Simulation summary

With DFT-r2SCAN, we obtain for C on O's site in a stack of monoclinic HfO2(001) between TiN(111) electrodes (1.4 Å from the electrode's outer plane at interface 1, at a site bonded to 2 Hf + 1 Ti, 6.3×10¹³ per cm²) (remark: one site in one model; the defect moves or rebonds away from this site; not checked against measurements) a formation energy at the electrode's Fermi level (against graphite and O2 molecules) of 4.83 eV.